{"compound": "PbCuP2O7", "space_group": "P21/c, monoclinic", "method": "DFT (r2SCAN)", "enthalpy of formation [eV atom⁻¹]": -2.0}
{"compound": "Pd7SnAs2Te2", "space_group": "I4/mmm", "method": "DFT (r2SCAN)", "enthalpy of formation [eV atom⁻¹]": -0.4}